Computed values

RhNiCu in I4mm, -1% biaxial strain in the (001) plane by PBE → calculated band gap Eg 0.00 eV
rhombohedral ordered Ge₀.₂₅Si₀.₇₅ in No. 160, -1.2% equibiaxial strain in (0001) by RPBE → calculated band gap Eg 0.49 eV
tetragonal ordered Sn₀.₅Ge₀.₅Te in No. 123 by rev-vdW-DF2 → calculated band gap Eg 0.00 eV
calcite-type aluminum orthoborate, +3% equibiaxial strain in (0001) by GW (G0W0@PBE) → calculated band gap Eg 8.26 eV
trigonal Al₃AsSb₂ in No. 156, shear strain of +4.5% between the [0001] and [11̄00] directions by PBEsol → calculated band gap Eg 0.31 eV
Au3Cu5Sb8 in P-3m1, +2% biaxial strain in the (0001) plane, other dimensions held by PBEsol → calculated band gap Eg 0.00 eV
ordered GeTe₀.₅Se₀.₅, ultrathin sheet by HSE06@PBE → calculated band gap Eg 1.17 eV
Ge3TiO8 in Cmmm by HSE06 → calculated band gap Eg 1.68 eV
Hf2ZrTiO8 in I-4, -1.2% biaxial strain in the (100) plane by HSE06 → calculated band gap Eg 5.12 eV
tetragonal yttrium tantalate (YTaO₄) in No. 115, pressure: 5 GPa by HSE06@PBE → calculated band gap Eg 4.38 eV [observed: YTaO4 (phase not stated) at ambient pressure: optical gap = 5.0 eV (luminescence excitation spectrum)]
rhombohedral ordered AlP₀.₆Sb₀.₄ in No. 160 by PBEsol → calculated band gap Eg 0.16 eV
CaTiMoO6 in P312, -1% uniaxial strain along [0001] by AM05 → calculated band gap Eg 2.65 eV